Calculated properties

Compound; Symmetry; Method; Young's modulus [GPa]
gallium chromium oxide (Ga3CrO6); P2_1/m, #11; r²SCAN+U; 214
CsCu3Co4Ge2O12; C2/m, #12; r²SCAN+U; 107
Zn7BeTeSe7; P3m1; r²SCAN; 79
MnAl30GeO48; P1, #1; r²SCAN; 386
Gd16MnSi7O40; P1, #1; r²SCAN; 146
Ba7Sr6Hg(O2)14; P-1, #2; r²SCAN; 90
cobalt nickel gallium germanide (Co3Ni2Ga4Ge2); Immm, #71; r²SCAN; 168
Si5O4N4; Pmc2_1, #26; r²SCAN; 225
rock-salt MnN; -; r²SCAN; 318